{"compound": "CHf2N2Zr", "space_group": "I4/mmm", "system": "(001) surface, slab thickness = 6.9 Å", "method": "PBE+rVV10L", "DOS within ~0.2 eV of EF [states/eV per atom]": 0.257}
{"compound": "Li2TaNbO6", "space_group": "R-3", "system": "(11-20) surface, 7.7 Å film", "method": "MACE-MPA-0 (machine-learned potential)", "surface energy [J m-2]": 1.04}
{"compound": "tetragonal tungstia", "space_group": "P4/ncc", "system": "(100) surface, slab thickness = 10.5 Å", "method": "PET-MAD-S 1.6 (machine-learned potential)", "surface energy [J m-2]": 0.86}
{"compound": "PdSi2SrZn", "space_group": "I-4m2", "system": "substitutional gold on the zinc site, 1 out of 5", "method": "DFT-PBE", "substitution energy E_sub [eV]": -0.38}
{"compound": "I4S3Sb4Se", "space_group": "Pm", "method": "PBE+D3", "cell volume per atom [Å³ per atom]": 31.9}
{"compound": "Ba2O6ScTa", "space_group": "P4/mmm", "system": "neutral barium vacancy, 30-atom simulation cell", "method": "DFT-r2SCAN", "net spin magnetic moment per cell [μ_B]": 2, "largest on-site spin moment [μ_B]": 0.322}
{"compound": "CoGe4Ru7Si4", "space_group": "P1", "system": "well-separated dopants", "method": "DFT-r2SCAN", "remark": "doubtful: the moment doesn't fit the electron count, so bands are partly filled on this k-mesh", "net spin magnetic moment per cell [μ_B]": 2.745, "largest on-site spin moment [μ_B]": 1.308}
{"compound": "Ge3Si", "space_group": "Cmcm", "method": "rSCAN", "calculated band gap Eg [eV]": 0.59}
{"compound": "GeSi3", "space_group": "P3m1", "system": "substitutional phosphorus on the silicon site (site 6 of 9), 2.78% P-doped", "method": "DFT (LDA)", "remark": "doubtful: the moment doesn't fit the electron count, so bands are partly filled on this k-mesh", "calculated occupied-unoccupied gap [eV]": 0.000}
{"compound": "CInNbTi", "space_group": "P-6m2", "system": "(11-20) surface, slab thickness = 7.9 Å", "method": "DFT-PBE", "surface energy [J m-2]": 2.15}
{"compound": "strontium disilicide", "space_group": "I41/amd", "system": "(110) surface, slab thickness = 6.1 Å", "method": "DFT (LDA)", "DOS within ~0.2 eV of EF [states/eV per atom]": 0.371}
{"compound": "hafnium zirconate", "space_group": "Pmmn", "system": "(010) surface, slab thickness = 3.5 Å", "method": "PET-OMat-S (machine-learned potential)", "surface energy [J m-2]": 0.84}
{"compound": "diantimony tritelluride", "space_group": "R-3m", "system": "atomically thin sheet, 1-layer", "method": "DFT-HSE06", "CBM depth below vacuum [eV]": 4.08}
{"compound": "FeNi3Pd3V", "space_group": "P-4m2", "method": "PW91", "magnetic moment per atom [μB/atom]": 0.64}
{"compound": "HfZr3Ti2N6", "space_group": "Cm", "method": "DFT-PBEsol", "DOS within ~0.4 eV of EF [states/eV per atom]": 0.384}
{"compound": "SnSiGe2", "space_group": "R3m", "system": "(11-20) surface, 8.2 Å film, hydrogen-capped", "method": "PET-MAD-S 1.6 (machine-learned potential)", "excess energy per unit surface area vs. the bulk and free H2 molecules [J m-2]": 0.330}